First-principles data

* Sc2NF2 (P-3m1): DFT-PBEsol resistivity at 300 K of a square wire 8 nm wide 24.8 μΩ cm
* RhPdCuGa (F-43m): DFT-PBEsol resistivity at 300 K of a square wire 8 nm wide 29.3 μΩ cm
* ZrNiBi (F-43m): DFT-PBEsol resistivity at 300 K of a square wire 8 nm wide 59.7 μΩ cm
* YCo2Si2 (I4/mmm): DFT-PBEsol resistivity at 300 K of a square wire 8 nm wide 19.3 μΩ cm
* cubic Ac3InN (Pm-3m, #221): DFT-PBEsol resistivity at 300 K of a square wire 8 nm wide 51.0 μΩ cm
* cubic Ta2CrRu (Fm-3m, #225): DFT-PBEsol resistivity at 300 K of a square wire 8 nm wide 30.8 μΩ cm
* tetragonal Pt2CuIn (P4/mmm, #123): DFT-PBEsol resistivity at 300 K of a square wire 8 nm wide 18.4 μΩ cm
* cubic Zr2RuPd (Fm-3m, #225): DFT-PBEsol resistivity at 300 K of a square wire 8 nm wide 39.9 μΩ cm
* NiAs-type CoSb (P63/mmc): DFT-PBEsol resistivity at 300 K of a square wire 8 nm wide 17.9 μΩ cm
* L12 Ni3Si: DFT-PBEsol resistivity at 300 K of a square wire 8 nm wide 64.5 μΩ cm
* tetragonal ZrGeSb (P4/nmm, #129): DFT-PBEsol resistivity at 300 K of a square wire 8 nm wide 34.3 μΩ cm
* cubic MoGe (P213, #198): DFT-PBEsol resistivity at 300 K of a square wire 8 nm wide 82.9 μΩ cm
* tetragonal BaPd2P2 (P4/mmm, #123): DFT-PBEsol resistivity at 300 K of a square wire 8 nm wide 31.6 μΩ cm
* orthorhombic ScPd3Ag (Cmmm, #65): DFT-PBEsol resistivity at 300 K of a square wire 8 nm wide 21.0 μΩ cm
* cubic Pd2CuBe (Fm-3m, #225): DFT-PBEsol resistivity at 300 K of a square wire 8 nm wide 28.3 μΩ cm
* CrB-type HfAl: DFT-PBEsol resistivity at 300 K of a square wire 8 nm wide 21.3 μΩ cm
* hexagonal YNi2Be3 (P6/mmm, #191): DFT-PBEsol resistivity at 300 K of a square wire 8 nm wide 17.0 μΩ cm
* B27-TiB: DFT-PBEsol resistivity at 300 K of a square wire 8 nm wide 14.4 μΩ cm
* Ir3AgZn2Al2 (P4/mmm): DFT-PBEsol resistivity at 300 K of a square wire 8 nm wide 22.0 μΩ cm
* cubic Ni2TiAl (Fm-3m, #225): DFT-PBEsol resistivity at 300 K of a square wire 8 nm wide 48.4 μΩ cm
* tetragonal LiZnGa2 (P4/mmm, #123): DFT-PBEsol resistivity at 300 K of a square wire 8 nm wide 14.7 μΩ cm
* NaTl-type LiZn (Fd-3m): DFT-PBEsol resistivity at 300 K of a square wire 8 nm wide 17.2 μΩ cm, product of density and phonon-limited resistivity at 300 K 30.8 μΩ cm g/cm³
* tetragonal ordered LiMg0.5Zn0.5Pt2 (P4/mmm, #123): DFT-PBEsol resistivity at 300 K of a square wire 8 nm wide 15.9 μΩ cm
* tetragonal NaRuP (P4/nmm, #129): DFT-PBEsol resistivity at 300 K of a square wire 8 nm wide 29.2 μΩ cm
* orthorhombic CaGa2 (Imma, #74): DFT-PBEsol resistivity at 300 K of a square wire 8 nm wide 42.3 μΩ cm
* tetragonal MgPdAg (P4mm, #99): DFT-PBEsol resistivity at 300 K of a square wire 8 nm wide 15.9 μΩ cm
* tetragonal ordered PdHg0.5Zn0.5 (P4/mmm, #123): DFT-PBEsol resistivity at 300 K of a square wire 8 nm wide 16.6 μΩ cm
* tetragonal PdCu2Zn (P4/mmm, #123): DFT-PBEsol resistivity at 300 K of a square wire 8 nm wide 16.1 μΩ cm
* cubic PdIn (Pm-3m, #221): DFT-PBEsol resistivity at 300 K of a square wire 8 nm wide 23.9 μΩ cm
* hexagonal V4AlGeC2 (P-6m2, #187): DFT-PBEsol resistivity at 300 K of a square wire 8 nm wide 20.1 μΩ cm
* KCu10Se2 (P4/mmm): DFT-PBEsol resistivity at 300 K of a square wire 8 nm wide 28.7 μΩ cm
* cubic Co2P (Fm-3m, #225): DFT-PBEsol resistivity at 300 K of a square wire 8 nm wide 14.6 μΩ cm